First-principles data

Within r2SCAN, amorphous-phase Ru50Ta50 (spin-restricted, neighbours counted up to 0.45 Å beyond the summed covalent radii) (remark: a learned potential made the glass) is found to have a mean number of Ru neighbours of Ru of 4.97, a mean number of Ta neighbours of Ru of 7.19, a mean number of Ru neighbours of Ta of 7.19 and a mean number of Ta neighbours of Ta of 6.87.